Computed values

crystal, case, functional, remark, "H dissociation energy to an interstitial site 4.1 Å into a-SiO₂, E_F at the Si VBM (positive if bound) [eV]", "hydrogen binding energy relative to the interstitial 4.1 Å inside amorphous SiO₂, with the Fermi level at the middle of the Si band gap (positive if bound) [eV]", "H binding energy (positive if bound) relative to interstitial H 4.1 Å into amorphous SiO₂, Fermi level at the CBM of Si [eV]"
a Si dangling bond (backed by three O) with added H near the interface of SiO2 on Si(110) (model 2), 3.5 Å into the amorphous SiO2 from interface 1, r2SCAN meta-GGA, one site in one model; a lower structure may be missing; the same calculation in HSE06 missed its lab check, 2.43, 3.18, 3.41